DFT results

| Formula | Space group | System | Method | Remark | Result |
|---|---|---|---|---|---|
| otherwise Cl-covered Si(001)-2×1 | - | reaction GeH4(g) → GeH3* + H* (dissociative adsorption) at the two atoms of one dimer (bare Si and bare Si), 2.36 nm² cell | transition-state theory on rev-vdW-DF2//r²SCAN+rVV10 | r2SCAN+rVV10 missed its lab check on barriers | log10 of the rate constant of crossing the barrier in s⁻¹ (from the adsorbed state, 800 °C) 11.0; log10 of the rate constant of crossing the barrier in s⁻¹ (from the adsorbed state, 1000 °C) 11.2 |
| wurtzite BeO | P63mc | Cr on Be's site, charge -1, 5 unpaired electrons, no free-carrier scattering, 1e20 defects/cm³, averaged over directions | r²SCAN + T-matrix and Boltzmann transport | this method missed its lab check on dopants that give free carriers; the defect's scattering is probably a little low; leaves out scattering by the defect's spin or reorientation | lattice thermal conductivity at 200 K 192 W/(m K); lattice thermal conductivity at 400 K 121 W/(m K); lattice thermal conductivity at 600 K 87.6 W/(m K) |
| AbA BcB AbA CaC AcA polytype of 5-layer MoS2 | - | atomic planes listed from the bottom, A/B/C for anions and a/b/c for cations | r²SCAN+rVV10 | not checked against measurements | mean electrostatic potential at layer 2's atoms minus layer 1's (from the bottom) -45.9 mV; electron transfer upward from layer 1 to layer 2 1.70 ×10¹² cm⁻²; mean electrostatic potential at layer 3's atoms minus layer 2's (from the bottom) 55.6 mV; electron transfer upward from layer 2 to layer 3 -1.79 ×10¹² cm⁻²; mean electrostatic potential at layer 4's atoms minus layer 3's (from the bottom) 55.2 mV; electron transfer upward from layer 3 to layer 4 -1.77 ×10¹² cm⁻² |
| MnBr(CO)2⁻(g) → Mn(CO)2⁻(g) + Br(g) | - | - | ωB97M-V//ωB97X-D3(BJ) | not checked against measurements; a ground state's spin is unsure; spin-contaminated | dissociation energy at 0 K 4.79 eV |
| gas-phase dissociative ionization e⁻ + SiCpMe2 → SiMe2 + Cp⁺ + 2 e⁻ | - | - | PBE0-D3(BJ)//ωB97X-D3(BJ) | not checked against measurements | thermochemical threshold energy at 0 K 10.40 eV |
| HfZrO4 | Pc | Cu on Hf's site, net spin 4 μB at charge +1 and 3 μB at charge 0 | HISS | one charge is never the lowest (negative U); the same atoms are lower as another defect; the spin is unsure; such values missed their lab check | relaxation energy (charge +1, from the geometry of charge 0) 1.18 eV; Huang Rhys factor (charge +1, from the geometry of charge 0) 36; effective phonon energy (charge +1, along the +1/0 configuration coordinate) 28 meV; relaxation energy (charge 0, from the geometry of charge +1) 1.10 eV; Huang Rhys factor (charge 0, from the geometry of charge +1) 32; effective phonon energy (charge 0, along the +1/0 configuration coordinate) 29 meV |
| palladium monosilicide (PdSi) | Pnma | Pd self-interstitial | RPBE + transition-state theory with r²SCAN vibrations | the same calculation in r2SCAN missed its lab check on diffusion in compounds | log10 of the defect's own diffusion coefficient in cm²/s at 300 °C (along a) -13.9 |
| bare, unpassivated (001) surface of the C54 polymorph of TiSi2 | - | C atom (bonded to 3 H and N; one of 3 alike) of intact adsorbed NMe3, coverage = 0.64/nm2 | PBEsol ΔSCF on r²SCAN+rVV10 geometries | its lab check passed, but had no case like this; the thin slab distorts; the surface is metastable, as it has a lower form | core-level C 1s binding energy (from the Fermi level, calibrated to one measured line) 286.20 eV |
| ZnMe2 adsorbed on α-cristobalite SiO2(101) with 4.9 single silanols per nm² | - | coverage 0.61 per nm², intact | ωB97M-V//r²SCAN+rVV10 | the same calculation in r2SCAN+rVV10 missed its lab check | adsorption energy (negative if bound) -0.54 eV |
| CCHCC* → CHC* + C2* on Al/Co-terminated CoAl(110) | - | - | harmonic transition-state theory on RPBE//rev-vdW-DF2 | the program warned about an electronic state | log10 of the backward rate constant in s⁻¹ (300 °C, per site at unit coverages) 6.8 |
| anatase (titania) | - | Gd dopant on a Ti site | DFT-r2SCAN | this charge state isn't settled | Bader charge of the Gd atom (defect charge +3) 2.23 e; Bader charge of the Gd atom (defect charge +2) 2.21 e; Bader charge of the Gd atom (defect charge +1) 2.21 e |
| bare (100)-oriented TiN surface | - | ordered monolayer of the phosphonic acid C2H7O3P (R-PO(OH)2 → RPO3H* + ½ H2, R = ethyl), Γ = 3.74 molecules nm⁻², 1/cell | rev-vdW-DF2 | this kind of calculation missed its lab check | monolayer thickness (from the uncoated surface's top atom to the molecules', not counting H) 5.0 Å |
| W(110) (clean surface) | - | reaction Ru(EtCp)(NC4H4) → C11H12NRu* + H* (by C-H scission; Ru(EtCp)(NC4H4) = (ethylcyclopentadienyl)(pyrrolyl)ruthenium), 1.13 nm² periodic slab, gas held at 10 Pa | transition-state theory on rev-vdW-DF2//r²SCAN+rVV10 | this method missed its lab check on sticking probabilities; assumes that the H is carried off; crowded by its periodic images; the adsorbed molecule has a nearly broken bond; with estimated vibrations | log10 of the net rate per site in s⁻¹, ignoring competing reactions (150 °C) -1.5; log10 of the net rate per site in s⁻¹, ignoring competing reactions (250 °C) 1.2; log10 of the net rate per site in s⁻¹, ignoring competing reactions (350 °C) 3.1; log10 of the net rate per site in s⁻¹, ignoring competing reactions (450 °C) 3.9 |
| cubic indium sesquioxide | - | complex formed by a Si dopant on an In site and an In vacancy defect, charge -2, on the In site with 6 O at 2.18 Å and the In site with 6 O at 2.13 to 2.23 Å, atom: O with 1 Si at 1.63 Å and 2 In at 2.13 to 2.41 Å, 1.6 Å from the defect | PBEsol ΔSCF on r²SCAN geometries | such values missed their lab check | core-level O 1s binding-energy shift (relative to the perfect crystal) -0.30 eV |
| a parallel bilayer of MoSe2 on WSe2 in AbA CaC stacking | - | sites lettered from the bottom, anions in capitals, strained to a common lattice, doped by two symmetric gates, carriers at 300 K, atoms held fixed | r²SCAN+rVV10 | not checked against measurements | share of the carriers on layer 1 from the bottom with 0.3×10¹³ electrons per cm² 0.02; share of the carriers on layer 2 from the bottom with 0.3×10¹³ electrons per cm² 0.98; share of the carriers on layer 1 from the bottom with 1×10¹³ electrons per cm² 0.04; share of the carriers on layer 2 from the bottom with 1×10¹³ electrons per cm² 0.96; share of the carriers on layer 1 from the bottom with 3×10¹³ electrons per cm² 0.14; share of the carriers on layer 2 from the bottom with 3×10¹³ electrons per cm² 0.86 |
| gas-phase reaction LaCl3(OH2) → LaCl3 + H2O | - | - | a collision-limit estimate on ωB97M(2)//PBE0-D3(BJ) | not checked against measurements | log10 of an upper bound on the high-pressure rate constant in s⁻¹ (200 °C) 6.0; log10 of an upper bound on the high-pressure rate constant in s⁻¹ (300 °C) 7.9; log10 of an upper bound on the high-pressure rate constant in s⁻¹ (400 °C) 9.2 |
| gaseous Ti(OEt)2 | - | name: diethoxotitanium | binary-encounter-Bethe (BEB) theory on Hartree-Fock orbitals with an ωB97M-V threshold | not checked against measurements; Hartree-Fock's electronic state may differ from DFT's | peak total electron-impact ionization cross section 17.5 Å²; electron energy at the peak of the ionization cross section 81 eV |
| Mg at the coincidence interface of Mo(001) with TiN(001) | - | one solute atom per 0.79 nm², matched at 8:9 surface cells, rotated by 45°, TiN strained by -0.7% and -0.7% | DFT-PBEsol | the same calculation in r2SCAN missed its lab check; an idealized interface, with no sites tried inside the TiN | Rice-Wang change in the work of separation per solute atom (negative if embrittling) (solute on the TiN fracture surface) 1.06 eV |
| interstitial H in amorphous InGaZnO4 of low density (5.53 g/cm³) | - | mean over sites | DD-PBE0 | a learned potential made the glass; not checked against measurements; leaves out levels buried in the valence band, so may be too shallow; some of its traps are shallow in r2SCAN, and may ionise in a larger cell | filled Kohn-Sham defect level relative to the conduction band minimum (charge -1, as a hydroxyl beside two trapped electrons) -1.97 eV |
| gaseous NbFCl4 | - | name: tetrachlorofluoroniobium | r²SCAN-D4//ωB97X-D3(BJ) | not checked against measurements | vertical ionization energy 10.95 eV; adiabatic ionization energy 10.23 eV; vertical electron affinity 2.17 eV; adiabatic electron affinity 2.93 eV; anion vertical detachment energy 3.11 eV |
| titanium (Ti) | P6_3/mmc | F interstitial migration, rate-limiting transition state for 3D diffusion, F adjacent to 4 Ti | DFT-r2SCAN | - | shortest F-Ti distance 1.99 Å; distance of F from the nearest ideal Ti site 1.66 Å; length of F's hop 2.05 Å |
| free pair of neutral iridium and platinum atoms | - | ΔE = E_pair − ΣE_atom, lowest electronic state identified | scalar-relativistic ωB97M-V | not checked against measurements | interaction energy (0.45 Å apart) 7866.8 eV; interaction energy (0.5 Å apart) 5478.4 eV; interaction energy (0.6 Å apart) 2804.1 eV; interaction energy (0.7 Å apart) 1549.8 eV; interaction energy (0.8 Å apart) 891.8 eV; interaction energy (0.9 Å apart) 527.0 eV |
| bond cleavage in adsorbed SiH3Cl yielding SiH3* + Cl* on the Mo/Si termination of tetragonal MoSi2(110) | - | - | optB88-vdW//rev-vdW-DF2 | the same calculation in rev-vdW-DF2 missed its lab check; it probably has a faster way to split | activation barrier from the adsorbed reactant 0.12 eV; energy of the transition state relative to the gas-phase reactant -1.41 eV |
| sapphire (aluminium oxide) | - | C dopant on an Al site, charge +2, spin 1/2, about C1 symmetry, nucleus: Al with 6 O at 1.86 to 2.02 Å, 2.02 Å from the atom with the most spin | DD-PBE0 on HSE06 geometries | - | quadrupole coupling eQVzz/h of ²⁷Al 4.36 MHz; net spin on the atom (in its Voronoi cell) -0.005 electrons |